Simulation summary

ScCuTe2 (P3m1, No. 156) (uniaxially strained by -1% along [11-20]) was studied in DFT-PBE, where its mean transverse strain equals 0.323 %.